orthorhombic K₃In₄Bi₄ in Immm, orthorhombic
functional: phonons alone in r2SCAN, at 300 K
electron mean free path λ at 300 K (r2SCAN): 5.2 nm

monoclinic Nd₂Er₃Te₆ in C2/m, monoclinic
functional: phonons alone in r2SCAN, at 300 K
electron mean free path λ at 300 K (r2SCAN): 5.6 nm

trigonal NbVC in P3m1, trigonal
functional: phonons alone in r2SCAN, at 300 K
electron mean free path λ at 300 K (r2SCAN): 10.0 nm

rhombohedral Zr₂CN in R3̄m, rhombohedral
functional: phonons alone in r2SCAN, at 300 K
electron mean free path λ at 300 K (r2SCAN): 8.7 nm

La2ZnO2 in I4/mmm
functional: phonons alone in r2SCAN, at 300 K
electron mean free path λ at 300 K (r2SCAN): 4.4 nm

monoclinic Y₆RhS₅ in C2/m, monoclinic
functional: phonons alone in r2SCAN, at 300 K
electron mean free path λ at 300 K (r2SCAN): 3.0 nm

orthorhombic Y₄AsTe₃ in Cmmm, orthorhombic
functional: phonons alone in r2SCAN, at 300 K
electron mean free path λ at 300 K (r2SCAN): 6.2 nm

orthorhombic TiTaSi in Fmmm, orthorhombic
functional: phonons alone in r2SCAN, at 300 K
electron mean free path λ at 300 K (r2SCAN): 5.2 nm

monoclinic ScHf₃Si₄ in Pm, monoclinic
functional: phonons alone in r2SCAN, at 300 K
electron mean free path λ at 300 K (r2SCAN): 7.5 nm

orthorhombic Sc₅Sn₄ in Cmce, orthorhombic
functional: phonons alone in r2SCAN, at 300 K
electron mean free path λ at 300 K (r2SCAN): 7.6 nm

orthorhombic Mg₄AuHg in Pmc2₁, orthorhombic
functional: phonons alone in r2SCAN, at 300 K
electron mean free path λ at 300 K (r2SCAN): 15.9 nm

rhombohedral LiCa₄In₃ in R3̄m, rhombohedral
functional: phonons alone in r2SCAN, at 300 K
electron mean free path λ at 300 K (r2SCAN): 6.0 nm